isolated Ta adatom at the B-type step (triangular microfacet) on Rh(111)
functional: RPBE
remark: the same calculation in r2SCAN+rVV10 missed its lab check on barriers; the adatom is metastable, as it's lower once it enters or rearranges the surface; it may sink or react before it hops
diffusion barrier for hops on the terrace above the step: 0.386 eV
Ed for hopping along the lower side of the step edge: 0.429 eV
E_hop for descent over the step (from the upper edge): 0.820 eV
step-edge (Ehrlich–Schwoebel) barrier for interlayer hopping, descent saddle minus terrace saddle: 0.926 eV
Eex for descent of the step (from the upper edge): 0.048 eV
ΔEES for the exchange mechanism, ETS(descent) − ETS(terrace): 0.154 eV

isolated Sb adatom at the B-type step (triangular microfacet) on Ru(0001)
functional: GGA-PBEsol
remark: the same calculation in r2SCAN+rVV10 missed its lab check on barriers
diffusion barrier for hops on the terrace above the step: 0.231 eV
Ed for hopping along the lower side of the step edge: 0.525 eV
E_hop for descent over the step (from the upper edge): 0.690 eV
step-edge (Ehrlich–Schwoebel) barrier for interlayer hopping, descent saddle minus terrace saddle: 0.533 eV
Eex for descent of the step (from the upper edge): 0.995 eV
ΔEES for the exchange mechanism, ETS(descent) − ETS(terrace): 0.838 eV

a single Pd adatom at a close-packed step of Ir(100)
functional: r2SCAN+rVV10
remark: this method missed its lab check on barriers
diffusion barrier for hops on the terrace above the step: 0.896 eV
Ed for hopping along the lower side of the step edge: 0.598 eV
E_hop for descent over the step (from the upper edge): 1.148 eV
step-edge (Ehrlich–Schwoebel) barrier for interlayer hopping, descent saddle minus terrace saddle: 0.222 eV

single Fe adatom at a close-packed step of Cu(100)
functional: r2SCAN+rVV10
remark: this method missed its lab check on barriers
diffusion barrier for hops on the terrace above the step: 0.548 eV
Ed for hopping along the lower side of the step edge: 0.316 eV
E_hop for descent over the step (from the upper edge): 0.949 eV
step-edge (Ehrlich–Schwoebel) barrier for interlayer hopping, descent saddle minus terrace saddle: 0.508 eV
Eex for descent of the step (from the upper edge): 0.522 eV
ΔEES for the exchange mechanism, ETS(descent) − ETS(terrace): 0.081 eV

single adatom of Sb at a step of type A (square microfacet) on Pd(111)
functional: GGA-PBEsol
remark: the same calculation in r2SCAN+rVV10 missed its lab check on barriers
diffusion barrier for hops on the terrace above the step: 0.116 eV
Ed for hopping along the lower side of the step edge: 0.542 eV
E_hop for descent over the step (from the upper edge): 0.865 eV
step-edge (Ehrlich–Schwoebel) barrier for interlayer hopping, descent saddle minus terrace saddle: 0.849 eV
Eex for descent of the step (from the upper edge): 0.173 eV
ΔEES for the exchange mechanism, ETS(descent) − ETS(terrace): 0.158 eV

a single Mg adatom at a B step (with a triangular microfacet) of Al(111)
functional: GGA-PBEsol
remark: the same calculation in r2SCAN+rVV10 missed its lab check on barriers
diffusion barrier for hops on the terrace above the step: 0.052 eV
Ed for hopping along the lower side of the step edge: 0.254 eV
E_hop for descent over the step (from the upper edge): 0.166 eV
step-edge (Ehrlich–Schwoebel) barrier for interlayer hopping, descent saddle minus terrace saddle: 0.187 eV
Eex for descent of the step (from the upper edge): 0.037 eV
ΔEES for the exchange mechanism, ETS(descent) − ETS(terrace): 0.058 eV

a single Hf adatom at a close-packed step of Ni(100)
functional: r2SCAN+rVV10
remark: this method missed its lab check on barriers; the adatom is metastable, as it's lower once it enters or rearranges the surface
diffusion barrier for hops on the terrace above the step: 0.621 eV
Ed for hopping along the lower side of the step edge: 0.347 eV
E_hop for descent over the step (from the upper edge): 1.503 eV
step-edge (Ehrlich–Schwoebel) barrier for interlayer hopping, descent saddle minus terrace saddle: 1.198 eV
Eex for descent of the step (from the upper edge): 0.625 eV
ΔEES for the exchange mechanism, ETS(descent) − ETS(terrace): 0.320 eV

single adatom of Mg at a step of type A (square microfacet) on Ti(0001)
functional: GGA-PBEsol
remark: the same calculation in r2SCAN+rVV10 missed its lab check on barriers
diffusion barrier for hops on the terrace above the step: 0.032 eV
Ed for hopping along the lower side of the step edge: 0.158 eV
E_hop for descent over the step (from the upper edge): 0.801 eV
step-edge (Ehrlich–Schwoebel) barrier for interlayer hopping, descent saddle minus terrace saddle: 0.770 eV
Eex for descent of the step (from the upper edge): 0.964 eV
ΔEES for the exchange mechanism, ETS(descent) − ETS(terrace): 0.932 eV

isolated Mn adatom at the B-type step (triangular microfacet) on Ag(111)
functional: RPBE
remark: the same calculation in r2SCAN+rVV10 missed its lab check on barriers
diffusion barrier for hops on the terrace above the step: 0.032 eV
Ed for hopping along the lower side of the step edge: 0.204 eV
E_hop for descent over the step (from the upper edge): 0.338 eV
step-edge (Ehrlich–Schwoebel) barrier for interlayer hopping, descent saddle minus terrace saddle: 0.298 eV
Eex for descent of the step (from the upper edge): 0.047 eV
ΔEES for the exchange mechanism, ETS(descent) − ETS(terrace): 0.006 eV

single Al adatom at a close-packed step of Ta(110)
functional: GGA-PBEsol
remark: the same calculation in r2SCAN+rVV10 missed its lab check on barriers
diffusion barrier for hops on the terrace above the step: 0.361 eV
Ed for hopping along the lower side of the step edge: 0.383 eV
E_hop for descent over the step (from the upper edge): 0.912 eV
step-edge (Ehrlich–Schwoebel) barrier for interlayer hopping, descent saddle minus terrace saddle: 0.526 eV
Eex for descent of the step (from the upper edge): 0.544 eV
ΔEES for the exchange mechanism, ETS(descent) − ETS(terrace): 0.158 eV

single adatom of Cu at a step of type A (square microfacet) on Hf(0001)
functional: GGA-PBEsol
remark: the same calculation in r2SCAN+rVV10 missed its lab check on barriers
diffusion barrier for hops on the terrace above the step: 0.154 eV
Ed for hopping along the lower side of the step edge: 0.440 eV
E_hop for descent over the step (from the upper edge): 0.717 eV
step-edge (Ehrlich–Schwoebel) barrier for interlayer hopping, descent saddle minus terrace saddle: 0.675 eV
Eex for descent of the step (from the upper edge): 0.778 eV
ΔEES for the exchange mechanism, ETS(descent) − ETS(terrace): 0.736 eV